Computed values

Within scalar-relativistic r2SCAN, a single gas-phase pair of neutral Si and Ru atoms (lowest electronic state found, relative to the separate atoms) (remark: not checked against measurements) is found to have an interaction energy at a separation of 1.1 Å of 58.89 eV, an interaction energy at a separation of 1.2 Å of 35.16 eV, an interaction energy at a separation of 1.3 Å of 20.56 eV, an interaction energy at a separation of 1.4 Å of 11.43 eV, an interaction energy at a separation of 1.5 Å of 5.309 eV and an interaction energy at a separation of 1.6 Å of 1.294 eV. Within DFT (r2SCAN), an In atom (neighbours O at 2.06, 2.10, 2.18, 2.50 and 2.52 Å; H at 1.79 Å; nearest metal Zn at 3.16 Å; 1.79 Å from the defect) at interstitial H (charge -1; as H on metal; nearest metals In at 1.8 Å, In at 1.9 Å, Zn at 2.6 Å, Ga at 2.8 Å and In at 3.4 Å) in low-density non-crystalline InGaZnO4 (mass density 5.24 g/cm³) (remark: not checked against measurements; a learned potential made the glass; usually not the lowest form at this charge; includes a lasting rearrangement of the glass; without the cell's charged background, about 0.2 eV higher per unit of positive charge; with the core hole its sign may differ) is found to have an initial-state In 1s binding energy relative to the average for indium in the defect-free film of 0.20 eV and an In 1s BE shift (initial state only, same atom, defective minus pristine) of 0.19 eV. An O atom (neighbours Ga at 1.89 Å (which has 4 O), Ga at 1.94 Å (4 O), Zn at 2.05 Å (5 O), Ga at 2.26 Å (5 O); 3.7 Å from the defect) at an O vacancy holding one H (charge +1; as H on metal; the missing O was bonded to 2 Ga and 2 Zn; nearest metals Zn at 1.6 Å, Zn at 1.9 Å, Ga at 3.1 Å, Zn at 3.1 Å and Ga at 3.2 Å) in a-Ga-Zn-O (cation ratio Ga:Zn = 1:1) was studied in HSE06 on r2SCAN geometries (remark: such values missed their lab check; a learned potential made the glass; includes a lasting rearrangement of the glass), where its oxygen-17 quadrupolar coupling C_Q equals -4.05 MHz and its EFG asymmetry parameter η equals 0.28. The vanadium interstitial in c-Si (charge 0, spin 5/2, about Td symmetry, nucleus: Si with 4 Si at 2.31 to 2.35 Å, 4.8 Å from the atom with the most spin, mean of 4 alike) was studied in hybrid DFT (HSE06) (remark: the ground state is unsure; the isotropic part lacks core polarization), where its ²⁹Si isotropic hyperfine coupling constant equals -2.80 MHz and its A_dip(²⁹Si) (A∥ = A_iso + 2A_dip) equals 0.01 MHz. Within r2SCAN+rVV10, the band of the O-H stretch of hydrogen-bonded OH bonded to two Al and Hf (one mode per cell) at the reacting site after the step O-H* + Hf(OMe)4 → O-Hf(OMe)3* + MeOH on hydroxyl-covered (0001) face of alpha-Al2O3 with 15.3 bridged OH groups/nm² (1.4 nm² cell) (remark: such values missed their lab check in r2SCAN+rVV10; the product may have lower forms) is found to have a band position (harmonic approximation) of 3622 cm^-1 and a harmonic frequency ω of the deuterated analog (D for H) of 2633 cm^-1. a MoSSe/WSe2 heterobilayer with AbA CaC stacking (MoSSe on top, S-Mo-Se from bottom to top) (sites lettered from the bottom, anions in capitals, strained to a common lattice) was studied in HSE06 on r2SCAN+rVV10 geometries (remark: not checked against measurements), where its calculated bandgap equals 0.89 eV. Within rev-vdW-DF2, CCHCHCHCH(C)O adsorbed on the Ru(10-11) surface is found to have a total net Bader charge summed over the adsorbate atoms of -1.66 e, a work function change upon adsorption at one adsorbate per 0.93 nm² of -0.40 eV and an ω_max of the adsorbate (harmonic) of 3024 cm^-1. The reaction Ru(tmm)(CO)3 → Ru(tmm)(CO)2* + CO* (Ru(tmm)(CO)3 = tricarbonyl(trimethylenemethane)ruthenium) at a full inhibitor layer of aniline (bound by aniline → C6H6N* + ½ H2; 5.4 per nm²), less one molecule per cell, on bare Cu(111) (1.48 nm² cell, gas at 10 Pa) was studied in transition-state theory on optB88-vdW//r2SCAN+rVV10 (remark: not checked against measurements; a surface atom is drawn up, over an unknown barrier; from a constrained structure, not a true saddle; the final products' energy is unknown; with estimated vibrations), where its log10(r_net / s⁻¹) per site at 150 °C, competing reactions neglected equals -29.2, its log10(r_net / s⁻¹) per site at 250 °C, competing reactions neglected equals -23.8 and its log10(r_net / s⁻¹) per site at 350 °C, competing reactions neglected equals -20.0.